Calculated properties

We ran r²SCAN+rVV10 on Nb2 Ta1 Te6 in Cm and found that its C<sub>46</sub> is 16.3 GPa.